DFT results

At the ωB97M-V/SMD//B3LYP-D4 with no outer waters level, aqueous [Mg(H3SiO4)(OH)(H2O)4] (octahedral, singlet, ligand bound by 1 O, protonated at O ×3; ligand, in any protonation state: silicate) shows a Wiberg bond order from Mg to the ligand's O of 0.12, a Wiberg bond order from Mg to hydroxide of 0.12, a lowest Wiberg bond order from Mg to water of 0.07 and a highest Wiberg bond order from Mg to water of 0.09.
According to r2SCAN, the sulfur–silicon complex (S$_{\mathrm{As}}$–Si$_{\mathrm{As}}$) in ZB GaAs (defect charge of 0) (remark: such values missed their lab check; one k-point can split like atoms by about 0.3 eV) has an initial-state As 3d binding-energy shift from the perfect crystal (mean over 2 atoms 3.4 Å from the defect's centre) of 0.01 eV, an initial-state As 3d binding-energy shift from the perfect crystal (mean over 4 atoms 5.3 Å from the defect's centre) of 0.11 eV and an initial-state As 3d binding-energy shift from the perfect crystal (one atom 6.0 Å from the defect's centre) of 0.12 eV.
At the HSE06 level, the vacancy–hydrogen complex (V$_{\mathrm{S}}$–H$_{\mathrm{i}}$) in 2H-WS$_{2}$ (space group P6$_{3}$/mmc) (2H polytype, at the measured lattice, charge -1, C3v symmetry, local vibrational mode: the 2nd highest of 2, 2-fold degenerate) (remark: the ground state's spin is unsure) shows a harmonic wavenumber of 472 cm-1.
At the r2SCAN level, an O atom (bonded to 3 In; to 2 In and 1 Ga without the defect; 1.71 Å from the defect) at an O vacancy (charge +2; the missing O was bonded to 3 In and 1 Zn; nearest metals In at 2.3 Å, In at 2.3 Å, Zn at 2.5 Å, In at 2.5 Å and Ga at 3.4 Å) in amorphous phase of In-Ga-Zn-O with 3:2:1 cation stoichiometry (remark: such values missed their lab check; a learned potential made the glass; includes a lasting rearrangement of the glass) shows a quadrupole coupling C_Q of ¹⁷O of 4.43 MHz and a field-gradient asymmetry η of 0.34.
At the rev-vdW-DF2 level, the band of the Hf-O stretch of O bonded to Hf and Mo (mixed with the Mo-O stretch of OH bonded to Hf and Mo; Hf-O stretch of OH bonded to Hf and Mo; the higher in wavenumber of 2 such; one mode per cell) at the reacting site after the step O-H* + MoO2Cl2 → O-MoO2Cl* + HCl on a-HfO$_{2}$ (6.7 OH/nm²) (1.2 nm² supercell) (remark: not checked against measurements; one small patch, and a learned potential made the glass; the product may have lower forms) shows an infrared intensity (per cell, field normal to the surface) of 0.7 km/mol.
At the transition-state theory on HSE06-D3(BJ)//r2SCAN+rVV10 level, the reaction N-Zr(NMe2)3* + NH3 + NH3 → N-Zr(NH2)(NMe2)2* + HNMe2 + NH3 (co-reactant's ligand exchange; following N-H* + Zr(NMe2)4 → N-Zr(NMe2)3* + HNMe2; the grafted Zr is bonded to one NH and one NH2 of the surface) on β-Si3N4(0001) with 6.0 NH2 and 6.0 NH per nm² (1.50 nm² cell) (remark: r2SCAN+rVV10 missed its lab check on barriers; the products lie above the transition state) shows a log10 of the rate constant of crossing the barrier in s⁻¹ (from the adsorbed state, 100 °C) of -0.2, a log10 of the rate constant of crossing the barrier in s⁻¹ (from the adsorbed state, 200 °C) of 2.2, a log10 of the rate constant of crossing the barrier in s⁻¹ (from the adsorbed state, 300 °C) of 3.8 and a log10 of the rate constant of crossing the barrier in s⁻¹ (from the adsorbed state, 400 °C) of 4.9.
According to r2SCAN, Cl replacing Si at the coincidence-site interface joining the (001) face of B20 CoSi to the (0001) face of Ru (substituting on the most compressed Si site, solute coverage 1 atom/0.96 nm², coincidence of 5:15 surface cells, twist angle 11.6°, in-plane strain in Ru of 2.5% and -1.4%) (remark: not checked against measurements; an idealized interface, with no sites tried inside the Ru; r2SCAN probably overstates its magnetism; may not be fully relaxed; the host has moments that may be an artifact; the interface was relaxed in a higher electronic state) has a segregation energy from a substitutional site in bulk CoSi (negative if bound) of -0.34 eV.
At the ωB97M-V/SMD//B3LYP-D4 level, the first transition state in the aqueous cleavage of the Hf-O bond of Hf(OSiH3)2(OH)-OSiH3 (a cluster model of a silicate of Hf) by F⁻ (3 further explicit waters, etchant at 1 mol/L, a path on which the metal first binds the new group; at this point: Hf-F forms) shows a Hf-O Wiberg bond order (bond to the leaving group) of 0.73, an intrinsic atomic orbital charge on the central Hf of 1.67 e, an intrinsic atomic orbital charge on the leaving O of -0.96 e and a Hf-F Wiberg bond order (forming bond) of 0.14.
According to HSE06, an As vacancy near the interface of HfO2 on Ga-terminated GaAs(001) (4.7 Å into the GaAs from interface 1, the upper cation-terminated (001) face of GaAs against HfO2, at a site bonded to 4 Ga) (remark: one site in one model; this method missed its lab check) has an isotropic Ga-69 hyperfine coupling of the atom with the most spin (charge state 0) of 1878.7 MHz.
According to r2SCAN molecular dynamics, the indium recoil atom in ordered In$_{0.5}$Ga$_{0.5}$As (single 9.09 eV PKA trajectory in CuAu-ordered zinc blende, 144-atom cell, T = 0 K, struck atom bonded to 4 As, kicked about 3° off [-1-1-1] and 67° from the nearest bond, line passing 2.1 Å from the As atom 4.3 Å ahead) (remark: may be off, as a trajectory didn't conserve energy well) has a kinetic energy of the struck atom (at 840.73 fs) of 0.00 eV.
According to PBEsol ΔSCF on r2SCAN geometries, a Mo atom (bonded to 2 O at 2.15 to 2.25 Å and 7 Mo at 2.54 to 3.12 Å; 3.0 Å from the defect's centre; in the electrode's outer plane) at La on Mo's site (0.6 Å outside the electrode's outer plane) in a stack of a-Al$_{2}$O$_{3}$ between two Mo(110) contacts (6.2 extra O/nm²) (remark: atoms' shifts narrowly missed their lab check; one small model of the interface; the stack has a lower, rebuilt form) has a core-level Mo 3d5/2 binding energy (from the Fermi level, calibrated to one measured line) of 228.00 eV, a core-level Mo 3d binding-energy shift (relative to the mean line inside the electrode without the defect) of -0.12 eV, an initial-state part of the Mo 3d shift (relative to the mean line inside the electrode without the defect) of -0.05 eV and a final-state (screening) part of the Mo 3d shift (relative to the mean line inside the electrode without the defect) of -0.07 eV.
At the r2SCAN molecular dynamics level, one impact of a neutral 25 eV Ar atom on 1L-WSe$_{2}$ (incidence angle 0°, b = 0.51 Å from the topmost Se and b = 1.48 Å from W 1.7 Å below the top, T$_{slab}$ = 0 K, depth below the uppermost host atom, negative above) (remark: one trajectory, not a mean) shows a kinetic energy of the projectile (at 42.4 fs) of 5.87 eV, a kinetic energy of the projectile (at 54.7 fs) of 5.72 eV, a kinetic energy of the projectile (at 66.8 fs) of 6.43 eV, a kinetic energy of the projectile (at 78.3 fs) of 6.88 eV, a kinetic energy of the projectile (at 89.5 fs) of 6.98 eV and a kinetic energy of the projectile (at 100.7 fs) of 6.99 eV.
According to r2SCAN+rVV10//rev-vdW-DF2, the reaction Ir(cod)(Cp)* + O* → Ir(cyclo[CCH2CH2CHCHCH2CH2CH])(Cp)* + OH* on Ir(111) precovered with 7.4 O per nm² (1.61 nm² cell, cod: 1,5-cyclooctadiene) (remark: the same calculation in rev-vdW-DF2 missed its lab check on clean surfaces' barriers; the barrier may be too high, as the path starts above the reactants' lowest state) has an activation barrier from the separately adsorbed reactants of 1.70 eV.
According to ωB97X-D3(BJ), the gas-phase abstraction Ru(chd)(CO)3 + F → Ru(cyclo[CH2CHCHCHCHCH])(CO)3 + HF (chd: 1,3-cyclohexadiene) has a Hirshfeld charge on the Ru in the first product of 0.27 e, a F-H distance (new bond in the second product) of 0.93 Å, a F-H Mayer bond order (new bond in the second product) of 0.97 and a Hirshfeld charge on the F in the second product of -0.22 e.
At the rev-vdW-DF2//r2SCAN+rVV10 level, the reaction Si4H10(g) → Si2H5* + Si2H5* (dissociative adsorption; Si2H5 goes to the Ge rest atom and Si2H5 to the Ge adatom) at an adatom and the nearest rest atom (bare Ge and bare Ge) on adatom-reconstructed clean Ge(111)-2×2 (surface cell area 1.66 nm²) (remark: not checked against measurements) shows an adsorption energy before reaction (negative if bound) of -0.56 eV and a reaction energy (from the separated reactants to the product) of -1.21 eV.
At the ωB97M-V/C-PCM//B3LYP-D4 with no outer waters level, the reaction of the [Y(C$_{2}$O$_{4}$)(H$_{2}$O)$_{7}$]⁺ cation with the C$_{2}$O$_{4}$²⁻ dianion in water to produce [Y(C$_{2}$O$_{4}$)$_{2}$(H$_{2}$O)$_{4}$]⁻ plus 3 H$_{2}$O (ligand, in any protonation state: oxalate) (remark: the same calculation in ωB97M-V/SMD missed its lab check) shows a log10 of the binding constant at 25 °C of 21.4.
At the B3LYP-D4/C-PCM level, the third transition state in the aqueous cleavage of the Hf-O bond of HfF3-OSi(OH)3 (a cluster model of a silicate of Hf) by HF2⁻ (3 further explicit waters, etchant at 1 mol/L, a path on which the metal first binds the new group; at this point: H transfer) shows a Hf-O distance (bond to the leaving group) of 2.244 Å and a magnitude of the imaginary frequency of 416 cm-1.
At the HSE06 level, Al on Si's site next to F on O's site in HfSiO4 (space group I41/amd) (charge -1, spin 1/2, about Cs symmetry, nucleus: O with 1 Si at 1.63 Å and 2 Hf at 2.11 to 2.25 Å, 4.35 Å from the atom with the most spin, mean of 2 alike) (remark: this charge is never the stable one) shows a principal ¹⁷O hyperfine value (smallest in size) of -2.28 MHz, a principal ¹⁷O hyperfine value (middle in size) of -2.36 MHz, a principal ¹⁷O hyperfine value (largest in size) of -2.78 MHz and a core-polarization part of the isotropic ¹⁷O hyperfine coupling of -0.03 MHz.
At the harmonic transition-state theory on optB88-vdW//rev-vdW-DF2 level, the reaction Ru(Me-amd)2(CO)2* → Ru(CH3NC(CH3)NCH2)(Me-amd)(CO)2* + H* on Ru(0001) precovered with 10.1 H per nm² (1.59 nm² cell, Me-amd: N,N'-dimethylacetamidinate) (remark: the same calculation in rev-vdW-DF2 missed its lab check on clean surfaces' barriers; a stray imaginary mode, so a lower structure may lie near; the search may have missed a lower arrangement of the layer; may be too fast, as any rise to the separated fragments isn't counted) shows a log10 of the forward rate constant in s⁻¹ (200 °C) of 7.3, a log10 of the forward rate constant in s⁻¹ (300 °C) of 8.4 and a log10 of the forward rate constant in s⁻¹ (400 °C) of 9.2.
At the HSE06 level, a Ga DB backed by three N atoms near the interface of SiO$_{2}$ with the polar faces of Al$_{0.25}$Ga$_{0.75}$N (0.6 Å into the Al0.25Ga0.75N from interface 1, the metal face, (0001), of Al0.25Ga0.75N against SiO2, total charge 0, reaction: Ga• + HCl → Ga-Cl + H) (remark: one path at one site in one model; not checked against measurements) shows a reaction energy from separated reactants to separated products of 0.12 eV.
At the DD-PBE0 on HSE06 geometries level, the carbon–cadmium complex (C$_{\mathrm{P}}$–Cd$_{\mathrm{In}}$) in ZB InP (charge -1, spin 1/2, about C3v symmetry, nucleus: In with 4 P at 2.56 to 2.57 Å, 6.24 Å from the atom with the most spin, mean of 3 alike) shows a net spin on the atom (in its Voronoi cell) of 0.005 electrons.
At the HISS level, an O vacancy near the interface of amorphous Al2O3 on bixbyite In2O3(001) (4.1 Å into the amorphous Al2O3 from interface 2, at a site bonded to 3 Al) (remark: one site in one model; one charge is only metastable; the same calculation in HSE06 missed its lab check) shows a transition level above valence band of bixbyite In2O3 (+1/0) of 4.55 eV.
According to r2SCAN, C_O defect near the interface between amorphous Al$_{2}$O$_{3}$ and the amorphous InGaZn$_{4}$O$_{7}$ beneath it (z = 1.9 Å into amorphous InGaZn$_{4}$O$_{7}$, with z = 0 at interface 1) (remark: one site in one model; a metastable level in HSE06; the glass itself may hold the carrier; includes a wider rearrangement of the stack; the same calculation in HSE06 missed its lab check) has a transition level above valence band of amorphous InGaZn4O7 (+3/+2) of 1.25 eV, a transition level above valence band of amorphous InGaZn4O7 (+1/0) of 1.23 eV and a transition level above valence band of amorphous InGaZn4O7 (0/-1) of 0.63 eV.
According to HSE06, extra N atom at an interstitial site near the amorphous HfO$_{2}$/amorphous In$_{3}$GaZn$_{2}$O$_{8}$ interface (0.6 Å into the amorphous In3GaZn2O8 from interface 2, bonded to 2 O at charge +3, bonded to 2 Hf + 1 In + 1 O at charge -1) (remark: one site in one model; a metastable level; the glass itself may hold the carrier; includes a wider rearrangement of the stack; not converged with the cell's size; this method missed its lab check) has a transition level above valence band of amorphous In3GaZn2O8 (+2/0) of 2.00 eV.
According to HSE06 on r2SCAN+rVV10 geometries, wurtzite Zn$_{0.67}$Mg$_{0.33}$O with cerium substituted on 4.17% of cation sites and a compensating cation-vacancy concentration of 4.17% of cation sites (zero stress, single Zn$_{28}$Mg$_{16}$Ce$_{2}$O$_{48}$ SQS, homogeneous polarization switching via the nonpolar h-BN-like phase) (remark: not checked against measurements) has a switching barrier of 50.6 meV per formula unit.
According to harmonic transition-state theory on RPBE//rev-vdW-DF2, Al(N(CH$_{3}$)$_{2}$)2I* ⟶ Al(N(CH$_{3}$)$_{2}$)2* + I* over Al/Cu-terminated η2-CuAl(001) (cell axes b < c < a) has a log10 of the forward rate constant in s⁻¹ (200 °C) of 6.4, a log10 of the forward rate constant in s⁻¹ (300 °C) of 7.6, a log10 of the forward rate constant in s⁻¹ (400 °C) of 8.4, a log10 of the backward rate constant in s⁻¹ (300 °C, per site at unit coverages) of 6.8 and a log10 of the reaction probability per collision from the gas (300 °C) of -0.1.
At the r2SCAN ΔSCF on r2SCAN+rVV10 geometries level, a C atom (in C10H24N3W; bonded to N and 3 C; one of 2 alike) of reacted W(NtBu)2(NMe2)2 (split into C10H24N3W (on Mo) and C2H6N (on Mo)) on bare Mo(110) (coverage 0.65 per nm²) (remark: its lab check passed, but had no case like this; other products may be lower) shows a core-level C 1s binding energy (from the Fermi level, calibrated to one measured line) of 286.14 eV.
At the PBEsol on rescaled r2SCAN geometries level, the Zn_Cu–F_Cu defect pair in Cu (space group Fm-3m) (108-site supercell, pair separation 2.35 Å, lattice-site separation 2.53 Å, 3 common host neighbors) (remark: the same calculation in r2SCAN missed its lab check on indium's pairs in Cu and Ag) shows a binding energy (positive if they attract) of 0.099 eV.
According to RPBE//rev-vdW-DF2, the reaction SiH3Cl* → SiH2Cl* + H* on Si-terminated PtSi(011) (axes b < a < c) precovered with 17.7 Pt per nm² (1.58 nm² cell) (remark: an adsorbed state may be short-lived; it may split as it lands; the path may rise further; only an estimate, as no saddle converged; further bonds break past the saddle; the reactant is unbound in this method, so this means little; the top lies below the separated reactants or products) has an activation barrier from the adsorbed reactant of -0.01 eV.
At the PBEsol on HSE06 geometries level, a Si dangling bond (backed by one Ge, one O and one Si) with added Cl (charge 0; 0.2 Å into the Si0.5Ge0.5 from the Si0.5Ge0.5/SiO2 interface at the channel's upper face; nearest its centre are Cl at 1.0 Å, Si at 1.0 Å and O at 2.3 Å) in a stack of HfO$_{2}$/SiO$_{2}$ gate stack on Si$_{0.5}$Ge$_{0.5}$(001) biaxially strained to Si (remark: atoms' shifts narrowly missed their lab check; one small model of the interface; the alloy is an ordered stand-in) shows an initial-state Si 2p binding-energy shift caused by the defect (one atom 1.0 Å from the defect's centre) of 0.70 eV, an initial-state O 1s binding-energy shift caused by the defect (one atom 2.3 Å from the defect's centre) of 0.19 eV, an initial-state Ge 2p binding-energy shift caused by the defect (one atom 2.7 Å from the defect's centre) of 0.01 eV, an initial-state Si 2p binding-energy shift caused by the defect (one atom 2.8 Å from the defect's centre) of 0.03 eV, an initial-state O 1s binding-energy shift caused by the defect (one atom 3.0 Å from the defect's centre) of -0.07 eV and an initial-state O 1s binding-energy shift caused by the defect (one atom 3.2 Å from the defect's centre) of -0.08 eV.
At the r2SCAN level, zinc on the nitrogen site (Zn$_{\mathrm{N}}$) in Ti$_{2}$N (space group P4$_{2}$/mnm) (chemical-potential range limited by precipitation of the pure elements or by vacancies forming spontaneously, without other compounds as competing phases) (remark: not checked against measurements) shows a solution energy (Ti-rich, Zn from bulk Zn) of 3.00 eV and a solution energy (N-rich, Zn from bulk Zn) of 7.41 eV.
According to harmonic transition-state theory on r2SCAN+rVV10//rev-vdW-DF2, HCl* → Cl* + H* on D0₂₃-ZrAl$_{3}$(110), Al termination (remark: the same calculation in rev-vdW-DF2 missed its lab check on barriers) has a log10 of the forward rate constant in s⁻¹ (200 °C) of 11.5, a log10 of the forward rate constant in s⁻¹ (300 °C) of 11.5, a log10 of the forward rate constant in s⁻¹ (400 °C) of 11.5, a log10 of the backward rate constant in s⁻¹ (300 °C, per site at unit coverages) of -4.3 and a log10 of the reaction probability per collision from the gas (300 °C) of -0.4.